DFT results

RPBE run on the coincidence interface of Ru(0001) with N-terminated wurtzite AlN(000-1), matched at 4:3 surface cells, rotated by 30°, AlN strained by 0.5% and 0.5% (remark: the same calculation in r2SCAN missed its lab check; an idealized interface) finished: work of adhesion = 2.86 J/m²
r²SCAN run on coincidence interface of Si-terminated CoSi2(111) with Ti(0001), matched at 7:12 surface cells, rotated by 10.9°, Ti strained by -2.2% and -2.2% (remark: this method missed its lab check; an idealized interface; the partner has distorted; the interface was relaxed in a higher electronic state; its electronic or magnetic state is unsure) finished: work of adhesion = 4.07 J/m²
vdW-DF-cx run on C54 TiSi2(001) / one sheet of graphene / bcc Mo(110) junction, listed from the bottom up, matched at 7:28:21 surface cells, strained by up to 2.9%, each crystal's close-packed rows turned from the last one's by 7° then 4°, with a the shortest axis and c the longest, taking the sheet's zigzag rows (remark: the same calculation in r2SCAN missed its lab check; an idealized interface) finished: work of adhesion (between the lower TiSi2 and the graphene) = 0.70 J/m², work of adhesion (between the graphene and the upper Mo) = 1.33 J/m²
GGA-PBEsol run on the bcc Mo(110) / D022 Al3V(112) junction, listed from the bottom up, matched at 11:3 surface cells, strained by up to 0.7%, each crystal's close-packed rows turned from the last one's by 18° (remark: the same calculation in r2SCAN missed its lab check; an idealized interface) finished: work of adhesion (between the lower Mo and the upper Al3V) = 3.97 J/m²
RPBE run on fcc-Ir(111)/CsCl-structured RuSi(110) heterointerface, listed from the bottom up, matched at 13:7 surface cells, strained by up to 1%, close-packed rows parallel (remark: the same calculation in r2SCAN missed its lab check; an idealized interface) finished: work of adhesion (between the lower Ir and the upper RuSi) = 3.20 J/m²
RPBE run on the fcc Ir(111) / 2 atomic planes of bcc Ta(110) / fcc Ir(111) junction, listed from the bottom up, matched at 6:5:6 surface cells, strained by up to 0.9%, each crystal's close-packed rows turned from the last one's by 19° then 19°, the two leads twinned (remark: the same calculation in r2SCAN missed its lab check; an idealized interface) finished: work of adhesion (between the Ta and the upper Ir) = 4.97 J/m²
GGA-PBEsol run on coincidence interface of Cu(111) with N-terminated WC-type TaN(0001), matched at 4:3 surface cells, rotated by 30°, TaN strained by -0.6% and -0.6% (remark: the same calculation in r2SCAN missed its lab check; an idealized interface; the parted face is only metastable) finished: work of adhesion = 2.51 J/m²
GGA-PBEsol run on hcp Ru(0001) / D019 Al3Y(0001) junction, listed from the bottom up, matched at 16:3 surface cells, strained by up to 0.4%, each crystal's close-packed rows turned from the last one's by 30° (remark: the same calculation in r2SCAN missed its lab check; an idealized interface) finished: work of adhesion (between the lower Ru and the upper Al3Y) = 3.89 J/m²
r²SCAN run on the Al-terminated θ-CuAl2(110) / 4 atomic planes of hcp Ru(0001) / Al-terminated θ-CuAl2(110) junction, listed from the bottom up, matched at 1:3:1 surface cells, strained by up to 3.1%, close-packed rows parallel (remark: this method missed its lab check; an idealized interface) finished: work of adhesion (between the Ru and the upper CuAl2) = 3.60 J/m²
r²SCAN run on bcc Mo(110)/TiN(111)/bcc Mo(110) junction with 7 atomic layers of N-terminated rock-salt TiN, listed from the bottom up, matched at 10:9:10 surface cells, strained by up to 0.9%, close-packed rows parallel (remark: this method missed its lab check; an idealized interface) finished: work of adhesion (between the TiN and the upper Mo) = 4.63 J/m²
r²SCAN run on C54 TiSi2(001) / 3 atomic planes of N-terminated rock-salt TiN(111) / bcc Mo(110) junction, listed from the bottom up, matched at 7:18:20 surface cells, strained by up to 3.1%, each crystal's close-packed rows turned from the last one's by 15° then 0°, with a the shortest axis and c the longest (remark: this method missed its lab check; an idealized interface; it has moments that may be an artifact) finished: work of adhesion (between the lower TiSi2 and the TiN) = 2.70 J/m², work of adhesion (between the TiN and the upper Mo) = 4.52 J/m²
r²SCAN run on C54 TiSi2(001) / 7 atomic planes of Ta-terminated rock-salt TaN(111) / C54 TiSi2(001) junction, listed from the bottom up, matched at 3:7:3 surface cells, strained by up to 0.4%, each crystal's close-packed rows turned from the last one's by 18° then 18°, with a the shortest axis and c the longest (remark: this method missed its lab check; an idealized interface; it has moments that may be an artifact; a lower structure may exist) finished: work of adhesion (between the TaN and the upper TiSi2) = 4.38 J/m²
GGA-PBEsol run on the L12 Al3Sc(111) / 4 atomic planes of W2N (fcc metal with ordered N in half of its octahedral holes)(001) / L12 Al3Sc(111) junction, listed from the bottom up, matched at 3:5:3 surface cells, strained by up to 3.1%, close-packed rows parallel, the two leads twinned (remark: the same calculation in r2SCAN missed its lab check; an idealized interface) finished: work of adhesion (between the W2N and the upper Al3Sc) = 2.91 J/m²
RPBE run on hcp–bcc heterophase boundary joining Ti(0001) to W(110), listed from the bottom up, matched at 14:15 surface cells, strained by up to 1%, close-packed rows parallel (remark: the same calculation in r2SCAN missed its lab check; an idealized interface) finished: work of adhesion (between the lower Ti and the upper W) = 4.63 J/m²
r²SCAN run on hcp Ru(0001) / 7 atomic planes of Ta-terminated WC-type TaN(0001) / hcp Ru(0001) junction, listed from the bottom up, matched at 16:13:16 surface cells, strained by up to 1.4%, each crystal's close-packed rows turned from the last one's by 14° then 14° (remark: this method missed its lab check; an idealized interface; it has moments that may be an artifact) finished: work of adhesion (between the TaN and the upper Ru) = 5.56 J/m²
GGA-PBEsol run on the fcc Cu(111) / fcc Ir(111) junction, listed from the bottom up, matched at 13:12 surface cells, strained by up to 1.7%, each crystal's close-packed rows turned from the last one's by 16° (remark: the same calculation in r2SCAN missed its lab check; an idealized interface) finished: work of adhesion (between the lower Cu and the upper Ir) = 3.57 J/m²